Relaxed structures from a DFT study of the reaction O-H* + Si3H8 → O-SiH2(SiH3)* + SiH4 (first ligand exchange) on α-cristobalite SiO2(101) with 4.9 single silanols per nm²

They can include metastable forms, forms that only their symmetry keeps from distorting, and reference structures, such as a clean host or a free molecule. Many lattices were held, and may come from another functional. Learned potentials proposed many of the starting structures, and made any amorphous part.

A slab (20 H, 64 O and 34 Si atoms), relaxed in r2SCAN+rVV10 with the first 40 atoms held:
118
Lattice="12.8567 0 0 -2.0524 12.6918 0 0 0 25" pbc="T T F"
H 7.08 2.814 6
H 3.353 5.987 6
H -0.375 9.16 6
H 8.755 12.333 6
H 1.73 0.184 6.474
H 10.859 3.357 6.474
H 7.132 6.53 6.474
H 3.405 9.703 6.474
O 5.86 1.102 7.332
O 2.133 4.275 7.332
O 11.262 7.448 7.332
O 7.535 10.621 7.332
Si 6.589 2.542 7.355
Si 2.862 5.715 7.355
Si -0.866 8.888 7.355
Si 8.264 12.061 7.355
Si 2.254 0.295 7.843
O 9.267 0.518 7.774
Si 11.383 3.467 7.843
O 5.539 3.691 7.774
Si 7.656 6.64 7.843
O 1.812 6.864 7.774
Si 3.929 9.813 7.843
O 10.941 10.037 7.774
O 0 2.816 7.898
O 9.129 5.989 7.898
O 5.402 9.162 7.898
O 1.675 12.335 7.898
Si 5.232 0.017 8.345
O 2.383 1.84 8.29
Si 1.505 3.19 8.345
O 11.512 5.013 8.29
Si 10.634 6.363 8.345
O 7.785 8.186 8.29
Si 6.907 9.536 8.345
O 4.058 11.358 8.29
O 7.806 2.577 8.414
O 4.078 5.75 8.414
O 0.351 8.923 8.414
O 9.481 12.096 8.414
Si 10.775 11.238 8.849
Si 9.107 1.72 8.853
O 10.409 2.676 8.865
Si 5.379 4.893 8.852
O 6.682 5.848 8.866
Si 1.651 8.066 8.855
O 2.954 9.021 8.867
O -0.773 12.187 8.868
O 5.249 0.632 9.84
O 1.532 3.822 9.828
O 10.67 7.009 9.82
O 6.928 10.18 9.822
O 10.525 10.663 10.337
O 8.926 1.149 10.353
O 5.192 4.324 10.353
O 1.457 7.499 10.357
O 0.114 2.112 11.233
O 9.223 5.314 11.205
O 5.469 8.505 11.217
Si 4.607 0.385 11.3
Si 0.869 3.546 11.268
Si 9.995 6.738 11.254
Si 6.259 9.922 11.263
O 1.75 11.666 11.271
O 3.598 1.601 11.649
O -0.169 4.737 11.61
O 8.961 7.929 11.591
O 5.243 11.123 11.615
Si 9.406 1.352 11.888
Si 5.679 4.536 11.885
Si 1.925 7.682 11.898
Si 11.037 10.825 11.862
O -0.35 10.175 11.999
O 10.879 0.736 12.127
O 7.151 3.925 12.125
O 3.405 7.086 12.132
O 9.529 2.917 12.276
O 5.79 6.101 12.27
O 2.021 9.24 12.322
O -1.67 12.379 12.283
O 5.765 0.391 12.428
Si 12.431 1.084 12.376
O 2.027 3.578 12.397
Si 8.7 4.297 12.362
O 11.153 6.752 12.384
Si 4.95 7.477 12.366
O 7.423 9.923 12.386
Si 1.164 10.61 12.35
Si -0.393 5.874 12.744
Si 8.732 9.046 12.745
O 8.351 0.578 12.829
Si 3.366 2.75 12.769
O 4.634 3.75 12.836
O 0.885 6.862 12.83
O 10.011 10.034 12.834
Si 5.053 12.238 12.783
O -0.198 1.78 13.834
O 8.923 5.018 13.81
O 5.159 8.186 13.82
O 1.278 11.314 13.793
H 0.702 1.726 14.187
O 3.016 2.1 14.221
H 9.825 4.967 14.161
O -0.754 5.164 14.166
H 6.064 8.175 14.166
O 8.383 8.309 14.154
O 4.874 11.534 14.229
H -0.385 4.288 14.328
H 8.692 7.4 14.263
H 4.889 10.57 14.265
H 3.643 1.487 14.619
H 1.878 8.049 15.437
Si 1.174 11.143 15.425
H -0.263 11.084 15.805
H 1.742 12.387 16.013
H 3.77 9.405 16.11
Si 2.3 9.245 16.209
H 1.935 9.058 17.637

A slab (20 H, 64 O and 34 Si atoms), relaxed in r2SCAN+rVV10 with the first 40 atoms held:
118
Lattice="12.8567 0 0 -2.0524 12.6918 0 0 0 25" pbc="T T F"
H 7.08 2.814 6
H 3.353 5.987 6
H -0.375 9.16 6
H 8.755 12.333 6
H 1.73 0.184 6.474
H 10.859 3.357 6.474
H 7.132 6.53 6.474
H 3.405 9.703 6.474
O 5.86 1.102 7.332
O 2.133 4.275 7.332
O 11.262 7.448 7.332
O 7.535 10.621 7.332
Si 6.589 2.542 7.355
Si 2.862 5.715 7.355
Si -0.866 8.888 7.355
Si 8.264 12.061 7.355
Si 2.254 0.295 7.843
O 9.267 0.518 7.774
Si 11.383 3.467 7.843
O 5.539 3.691 7.774
Si 7.656 6.64 7.843
O 1.812 6.864 7.774
Si 3.929 9.813 7.843
O 10.941 10.037 7.774
O 0 2.816 7.898
O 9.129 5.989 7.898
O 5.402 9.162 7.898
O 1.675 12.335 7.898
Si 5.232 0.017 8.345
O 2.383 1.84 8.29
Si 1.505 3.19 8.345
O 11.512 5.013 8.29
Si 10.634 6.363 8.345
O 7.785 8.186 8.29
Si 6.907 9.536 8.345
O 4.058 11.358 8.29
O 7.806 2.577 8.414
O 4.078 5.75 8.414
O 0.351 8.923 8.414
O 9.481 12.096 8.414
Si 10.775 11.238 8.849
Si 9.107 1.72 8.853
O 10.409 2.676 8.865
Si 5.38 4.893 8.852
O 6.682 5.849 8.866
Si 1.651 8.066 8.856
O 2.954 9.021 8.866
O -0.773 12.187 8.868
O 5.246 0.634 9.84
O 1.532 3.821 9.829
O 10.671 7.008 9.82
O 6.933 10.182 9.821
O 10.522 10.663 10.337
O 8.924 1.149 10.353
O 5.194 4.319 10.351
O 1.459 7.505 10.361
O 0.11 2.112 11.234
O 9.229 5.31 11.207
O 5.474 8.503 11.212
Si 4.604 0.383 11.3
Si 0.869 3.544 11.269
Si 9.998 6.736 11.255
Si 6.263 9.921 11.26
O 1.755 11.66 11.267
O -0.167 4.738 11.609
O 8.962 7.925 11.592
O 5.246 11.122 11.611
O 3.594 1.595 11.656
Si 9.405 1.348 11.888
Si 5.681 4.533 11.882
Si 1.928 7.686 11.904
Si 11.038 10.824 11.861
O -0.347 10.177 11.991
O 10.877 0.731 12.124
O 7.154 3.924 12.125
O 3.41 7.093 12.134
O 9.53 2.912 12.279
O 5.792 6.098 12.263
O 2.02 9.242 12.338
O -1.671 12.378 12.283
O 5.764 0.39 12.426
Si 12.428 1.082 12.375
O 2.026 3.573 12.398
Si 8.703 4.294 12.363
O 11.157 6.752 12.384
Si 4.957 7.476 12.362
O 7.426 9.922 12.385
Si 1.164 10.612 12.353
Si -0.389 5.873 12.745
Si 8.734 9.044 12.744
O 8.35 0.572 12.83
Si 3.366 2.749 12.772
O 4.636 3.747 12.834
O 0.89 6.86 12.833
O 10.015 10.03 12.833
Si 5.05 12.234 12.779
O -0.203 1.778 13.834
O 8.926 5.015 13.812
O 5.18 8.184 13.815
O 1.256 11.326 13.788
H 0.691 1.712 14.196
O 3.021 2.112 14.23
H 9.829 4.965 14.16
O -0.751 5.161 14.166
H 6.088 8.163 14.155
O 8.382 8.307 14.154
O 4.85 11.524 14.22
H -0.384 4.283 14.325
H 8.694 7.4 14.264
H 4.932 10.563 14.261
H 3.674 1.55 14.663
Si 1.391 11.36 15.421
H 1.705 8.234 15.686
H 2.177 12.577 15.771
H 3.824 9.353 16.003
H 0.03 11.539 15.991
Si 2.373 9.418 16.282
H 2.162 9.407 17.752

A slab (20 H, 64 O and 34 Si atoms), relaxed in r2SCAN+rVV10 with the first 40 atoms held:
118
Lattice="12.8567 0 0 -2.0524 12.6918 0 0 0 25" pbc="T T F"
H 7.08 2.814 6
H 3.353 5.987 6
H -0.375 9.16 6
H 8.755 12.333 6
H 1.73 0.184 6.474
H 10.859 3.357 6.474
H 7.132 6.53 6.474
H 3.405 9.703 6.474
O 5.86 1.102 7.332
O 2.133 4.275 7.332
O 11.262 7.448 7.332
O 7.535 10.621 7.332
Si 6.589 2.542 7.355
Si 2.862 5.715 7.355
Si -0.866 8.888 7.355
Si 8.264 12.061 7.355
Si 2.254 0.294 7.843
O 9.266 0.518 7.774
Si 11.383 3.467 7.843
O 5.539 3.691 7.774
Si 7.656 6.64 7.843
O 1.812 6.864 7.774
Si 3.929 9.813 7.843
O 10.942 10.037 7.774
O 0 2.816 7.898
O 9.129 5.989 7.898
O 5.402 9.162 7.898
O 1.675 12.335 7.898
Si 5.232 0.017 8.345
O 2.383 1.84 8.29
Si 1.505 3.19 8.345
O 11.512 5.013 8.29
Si 10.634 6.363 8.345
O 7.785 8.186 8.29
Si 6.907 9.536 8.345
O 4.058 11.358 8.29
O 7.806 2.577 8.414
O 4.078 5.75 8.414
O 0.351 8.923 8.414
O 9.48 12.096 8.414
Si 9.109 1.722 8.847
Si 10.777 11.238 8.85
O 10.41 2.678 8.865
Si 5.378 4.891 8.855
O 6.68 5.848 8.866
Si 1.649 8.065 8.855
O 2.954 9.019 8.868
O -0.772 12.189 8.868
O 5.265 0.628 9.839
O 1.541 3.837 9.821
O 10.663 7.016 9.818
O 6.908 10.162 9.835
O 8.935 1.148 10.346
O 5.195 4.299 10.348
O 10.542 10.667 10.341
O 1.435 7.503 10.355
O 0.14 2.126 11.226
O 9.188 5.349 11.203
Si 4.616 0.388 11.294
Si 0.884 3.565 11.264
Si 9.984 6.76 11.253
O 5.472 8.527 11.311
Si 6.265 9.938 11.298
O 1.761 11.671 11.287
O 3.599 1.602 11.614
O -0.164 4.747 11.604
O 8.967 7.962 11.6
O 5.268 11.161 11.645
Si 9.441 1.386 11.865
Si 5.679 4.516 11.881
Si 1.924 7.667 11.891
Si 11.065 10.84 11.863
O -0.323 10.193 12.009
O 10.906 0.762 12.113
O 7.154 3.906 12.127
O 3.396 7.044 12.082
O 9.562 2.953 12.231
O 5.79 6.083 12.239
O 2.036 9.223 12.329
O -1.645 12.397 12.273
O 5.77 0.41 12.428
Si 12.459 1.101 12.369
O 2.046 3.601 12.39
Si 8.696 4.311 12.353
O 11.145 6.753 12.38
Si 4.928 7.442 12.395
O 7.446 9.962 12.406
Si 1.198 10.601 12.365
Si -0.4 5.878 12.741
O 8.386 0.629 12.824
Si 3.365 2.735 12.751
O 4.637 3.727 12.839
O 0.879 6.865 12.834
Si 8.753 9.077 12.759
O 10.04 10.057 12.837
Si 5.078 12.299 12.784
O -0.168 1.793 13.829
O 8.926 5.006 13.811
O 1.334 11.322 13.823
O 5.034 8.033 13.898
H 9.835 4.966 14.146
H 0.744 1.765 14.157
O 3.003 2.016 14.169
O -0.767 5.161 14.158
O 8.428 8.358 14.18
O 4.931 11.644 14.244
H 3.416 1.163 14.346
H -0.398 4.285 14.321
H 8.712 7.443 14.291
H 5.912 8.215 14.254
H 1.649 10.781 14.551
H 8.753 11.905 14.581
H 9.8 1.232 15.471
Si 5.788 11.394 15.632
Si 7.876 12.456 15.642
H 5.976 9.933 15.815
H 4.951 11.882 16.758
H 8.498 12.181 16.964

A slab (20 H, 64 O and 34 Si atoms), relaxed in r2SCAN+rVV10 with the first 40 atoms held:
118
Lattice="12.8567 0 0 -2.0524 12.6918 0 0 0 25" pbc="T T F"
H 7.08 2.814 6
H 3.353 5.987 6
H -0.375 9.16 6
H 8.755 12.333 6
H 1.73 0.184 6.474
H 10.859 3.357 6.474
H 7.132 6.53 6.474
H 3.405 9.703 6.474
O 5.86 1.102 7.332
O 2.133 4.275 7.332
O 11.262 7.448 7.332
O 7.535 10.621 7.332
Si 6.589 2.542 7.355
Si 2.862 5.715 7.355
Si -0.866 8.888 7.355
Si 8.264 12.061 7.355
Si 2.254 0.294 7.843
O 9.266 0.518 7.774
Si 11.383 3.467 7.843
O 5.539 3.691 7.774
Si 7.656 6.64 7.843
O 1.812 6.864 7.774
Si 3.929 9.813 7.843
O 10.942 10.037 7.774
O 0 2.816 7.898
O 9.129 5.989 7.898
O 5.402 9.162 7.898
O 1.675 12.335 7.898
Si 5.232 0.017 8.345
O 2.383 1.84 8.29
Si 1.505 3.19 8.345
O 11.512 5.013 8.29
Si 10.634 6.363 8.345
O 7.785 8.186 8.29
Si 6.907 9.536 8.345
O 4.058 11.358 8.29
O 7.806 2.577 8.414
O 4.078 5.75 8.414
O 0.351 8.923 8.414
O 9.48 12.096 8.414
Si 10.777 11.239 8.846
Si 9.109 1.72 8.851
O 10.409 2.677 8.866
Si 5.378 4.894 8.854
O 6.681 5.848 8.866
Si 1.648 8.065 8.851
O 2.954 9.018 8.868
O -0.772 12.189 8.868
O 5.264 0.626 9.845
O 1.545 3.837 9.82
O 10.646 7.009 9.824
O 6.942 10.156 9.833
O 8.941 1.134 10.348
O 1.42 7.493 10.344
O 10.541 10.664 10.333
O 5.184 4.328 10.356
O 0.138 2.117 11.209
Si 4.634 0.36 11.305
Si 0.888 3.552 11.26
O 9.226 5.338 11.257
Si 10.005 6.758 11.282
O 5.483 8.507 11.277
Si 6.299 9.907 11.287
O 1.8 11.632 11.275
O -0.156 4.728 11.615
O 8.99 7.957 11.65
O 5.285 11.125 11.615
O 3.616 1.561 11.666
Si 11.084 10.841 11.844
Si 9.453 1.357 11.869
Si 5.689 4.515 11.886
Si 1.939 7.643 11.869
O 3.416 7.017 12.014
O -0.312 10.163 11.97
O 10.921 0.731 12.113
O 7.159 3.887 12.088
O 9.561 2.921 12.241
O -1.6 12.398 12.246
O 5.795 6.073 12.305
O 2.061 9.198 12.313
Si 1.204 10.57 12.34
O 5.792 0.355 12.439
Si 12.475 1.086 12.355
O 2.053 3.57 12.382
Si 8.697 4.282 12.374
O 11.192 6.759 12.379
Si 4.936 7.437 12.371
O 7.453 9.916 12.416
O 8.41 0.579 12.833
Si 3.377 2.728 12.765
O 4.654 3.713 12.839
Si -0.373 5.866 12.752
O 0.92 6.837 12.831
Si 8.797 9.089 12.802
O 10.057 10.101 12.839
Si 5.108 12.248 12.767
O -0.157 1.775 13.817
O 1.31 11.252 13.8
O 8.834 4.918 13.858
O 5.129 8.034 13.868
H 4.898 8.955 14.042
H 0.75 1.748 14.155
O 3.006 2.081 14.216
H 9.727 5.082 14.19
O -0.721 5.163 14.176
O 4.945 11.496 14.206
H -0.411 4.259 14.31
O 8.681 8.456 14.283
H 7.991 7.803 14.433
H 3.59 1.403 14.571
H 5.64 11.647 14.852
H 2.024 7.907 15.32
Si 0.966 10.907 15.378
H -0.489 10.626 15.51
H 1.267 12.146 16.143
Si 2.231 9.105 16.17
H 3.672 9.457 16.191
H 1.801 8.802 17.559
